{"formula": "orthorhombic AlIrRuMo₅", "sg": "Pmm2", "case": "neutral V_Mo center (site 1 of 3), relative to the pure elements, supercell of 32 atoms", "xc": "PBEsol", "ΔE_f [eV]": 3.0}
{"formula": "TiVWSi6", "sg": "P2", "case": "neutral W vacancy, 36-atom cell, from the pure elements", "xc": "HSE06", "remark": "doubtful: it includes the strain energy of another functional's geometry", "ΔE_f [eV]": 3.4}
{"formula": "cubic CdNi₄Lu", "sg": "F4̄3m", "case": "neutral Heᵢ center, relative to the pure elements, supercell of 24 atoms", "xc": "SevenNet-l3i5 (machine-learned potential)", "ΔE_f [eV]": 2.3}
{"formula": "Cd4HgZnTe6", "sg": "R3", "case": "neutral Te-on-Cd antisite (site 1 of 2), 24-atom cell, from the pure elements", "xc": "LDA", "remark": "doubtful: it includes the strain energy of another functional's geometry", "ΔE_f [eV]": 2.0}
{"formula": "tetragonal GaZn₂LiO₄", "sg": "I4̄2m", "case": "neutral Li_Zn center, relative to the pure elements, supercell of 32 atoms", "xc": "MS0", "remark": "doubtful: it includes the strain energy of another functional's geometry", "ΔE_f [eV]": 0.7}
{"formula": "Ti4MoC4N", "sg": "R-3m", "case": "neutral H interstitial, 40-atom cell, from the pure elements", "xc": "PET-MAD-S 1.6 (machine-learned potential)", "ΔE_f [eV]": 0.9}
{"formula": "Mn3AgN", "sg": "P-4m2", "case": "neutral N vacancy, 30-atom cell, from the pure elements", "xc": "HSE06", "remark": "doubtful: it includes the strain energy of another functional's geometry", "ΔE_f [eV]": 0.8}
{"formula": "orthorhombic RuW₃Ta₄", "sg": "Pmmm", "case": "neutral V_W center (site 2 of 2), relative to the pure elements, supercell of 32 atoms", "xc": "HSE06", "remark": "doubtful: it includes the strain energy of another functional's geometry", "ΔE_f [eV]": 3.2}
{"formula": "Pt6GaGe", "sg": "I-42m", "case": "neutral Ga vacancy, 32-atom cell, from the pure elements", "xc": "PBEsol", "ΔE_f [eV]": 2.8}
{"formula": "rhombohedral PbIn₂CaBr₆", "sg": "R3", "case": "neutral V_Br center (site 1 of 2), relative to the pure elements, supercell of 30 atoms", "xc": "r²SCAN", "ΔE_f [eV]": 3.3}
{"formula": "Hf3W3C4Si2", "sg": "P3m1", "case": "neutral W-on-Hf antisite (site 2 of 3), 48-atom cell, from the pure elements", "xc": "MACE-MPA-0 (machine-learned potential)", "ΔE_f [eV]": 1.4}
{"formula": "monoclinic Hg₂Cd₃Se₂Te₃", "sg": "Cm", "case": "neutral V_Te center (next to 4 Cd), relative to the pure elements, supercell of 30 atoms", "xc": "MACE-MPA-0 (machine-learned potential)", "ΔE_f [eV]": 2.4}
{"formula": "tetragonal ordered Cd₀.₅Zn₀.₅I₂", "sg": "P4̄m2", "case": "neutral V_Zn center, relative to the pure elements, supercell of 24 atoms", "xc": "rVV10", "ΔE_f [eV]": 3.0}
{"formula": "orthorhombic Mo₅Ta₃", "sg": "Cmmm", "case": "neutral Mo_Ta center (site 1 of 2), 32-atom supercell, Mo-rich conditions", "xc": "r²SCAN", "ΔE_f [eV]": -0.1}
{"formula": "trigonal Bi₄Sb₂SeTe₈", "sg": "P3m1", "case": "neutral V_Bi center (site 2 of 4), relative to the pure elements, supercell of 45 atoms", "xc": "rVV10", "ΔE_f [eV]": 2.3}
{"formula": "rhombohedral Bi₄SeS₂", "sg": "R3̄m", "case": "neutral V_Se center, relative to the pure elements, supercell of 28 atoms", "xc": "r2SCAN+D3(BJ)", "ΔE_f [eV]": 2.5}
{"formula": "rhombohedral Cu₂NiMg₄", "sg": "R3̄m", "case": "neutral Cuᵢ center, relative to the pure elements, supercell of 28 atoms", "xc": "PBEsol", "ΔE_f [eV]": -0.2}
{"formula": "trigonal InSb₄Te₇", "sg": "P3̄m1", "case": "neutral In_Sb center (site 1 of 2), relative to the pure elements, supercell of 36 atoms", "xc": "PET-MAD-S 1.6 (machine-learned potential)", "remark": "doubtful: it includes the strain energy of another functional's geometry", "ΔE_f [eV]": -0.8}
{"formula": "Ca2Cu3NiAs4", "sg": "P-4m2", "case": "neutral As vacancy (site 3 of 3), 30-atom cell, from the pure elements", "xc": "PBEsol", "ΔE_f [eV]": 3.1}
{"formula": "trigonal NbTi₅C₂N₄", "sg": "P3m1", "case": "neutral Nb_Ti center (site 4 of 5), relative to the pure elements, supercell of 48 atoms", "xc": "vdW-DF-cx", "remark": "doubtful: it includes the strain energy of another functional's geometry", "ΔE_f [eV]": 1.5}
{"formula": "GaAlP2", "sg": "C2", "case": "neutral P-on-Ga antisite (site 1 of 4), 32-atom cell, from the pure elements", "xc": "r2SCAN+D3(BJ)", "ΔE_f [eV]": 3.1}
{"formula": "trigonal AlMn₈CrTa₂", "sg": "P3m1", "case": "neutral V_Mn center (next to 3 Al, 6 Mn and 3 Ta), relative to the pure elements, supercell of 36 atoms", "xc": "r2SCAN+rVV10", "remark": "doubtful", "ΔE_f [eV]": 1.8}
{"formula": "orthorhombic CdCa₂As₂", "sg": "Cmc2₁", "case": "neutral V_Ca center (5-fold site), relative to the pure elements, supercell of 30 atoms", "xc": "HSE06", "remark": "doubtful: it includes the strain energy of another functional's geometry", "ΔE_f [eV]": 4.8}
{"formula": "W2TiMoS8", "sg": "P3m1", "case": "neutral H interstitial, 48-atom cell, from the pure elements", "xc": "r2SCAN+D3(BJ)", "ΔE_f [eV]": 0.1}